DFT results

(001)-oriented anatase TiO<sub>2</sub> after surface hydroxylation (4.7 × 10¹⁴ terminal OH groups/cm²), Cl atom (bonded to Zr, and to Ti of the surface; one of 3 alike) of intact adsorbed ZrCl4, coverage 0.78 per nm²
functional: r2SCAN+rVV10
remark: the real surface's full reconstruction is left out
r(Cl-Zr): 2.66 Å
Cl–Ti(surf) bond length: 2.45 Å
vertical distance above the highest heavy atom of the adsorbate-free surface: 0.8 Å